At the r²SCAN level, Cs$_6$Pt$_5$ (R-3, #148) shows a heat of formation of -0.15 eV atom⁻¹.
At the the study of doping limits (r2SCAN, against HSE06's band edges) level, Sr2AuO3 (C2/m) shows a p-type dopability limit above the valence band edge of -0.38 eV and an n-type doping limit below the conduction band minimum of 1.81 eV.
At the the study of a defect (r2SCAN+rVV10, against HSE06's band edges, with one trapped carrier's self-interaction removed) level, the N$_{\mathrm{O}}$ defect in HfZr$_3$Sn$_4$O$_{12}$ (P1, #1) shows an E$_f$(defect) at E$_F$ = (E$_V$ + E$_C$)/2 for the most favorable chemical potentials of 1.55 eV.
At the r2SCANh level, AgRhSe$_2$ (R3m, #160) shows a calculated energy band gap of 1.02 eV.
According to band alignment in G0W0 (on r2SCAN's bands), a Th$_3$HfO$_8$(1 1 1) slab (Pm-3m, #221) (remark: the crystal distorts in a learned potential) has an ionisation energy of the most stable surface (G₀W₀) of 7.32 eV and a depth of the G0W0 conduction band minimum below the vacuum level at the most stable surface of 2.44 eV.
At the DD-r2SCANH with spin-orbit coupling level, K$_3$SnPo$_3$ (P2$_1$/c, #14) shows a calculated energy band gap of 1.47 eV.
According to learned potential, on a structure that it relaxed and DFT didn't, a full-Heusler Fe$_2$MnSi(1 1 0) slab (slab: large) has a N adsorption energy from a machine-learned potential (geometry optimized with that potential, not DFT) of -1.08 eV, an O adsorption energy from a machine-learned potential (geometry optimized with that potential, not DFT) of -1.11 eV and a MLIP-predicted adsorption energy difference (N minus O) at the MLIP-optimized geometry without DFT reoptimization of 0.03 eV.
At the r²SCAN level, Ba$_3$Pd$_2$ (P6$_3$/mmc, #194) shows a heat of formation of -0.48 eV atom⁻¹.
According to r²SCAN, Ni$_4$Cu$_{20}$Be$_{22}$PbSn (Amm2, #38) has a mass density of 6.68 g/cc, a formation energy with respect to competing phases of 31 meV per atom, an E$_{coh}$ of 4.01 eV atom⁻¹ and a total density of states (TDOS) at E$_F$ of 0.29 per eV per atom.
At the r²SCAN level, LaAsO4 (I41/amd) shows a bulk modulus B$_0$ of 117 GPa.
At the r²SCAN level, hexagonal SmPd₆Ge₄ (P6̄m2) shows a heat of formation of -0.68 eV atom⁻¹.
According to r2SCAN+U+rVV10, CuSeO$_4$ (Pnma, #62) has a modulus of rigidity (G) of 27 GPa and an elastic modulus of 73 GPa.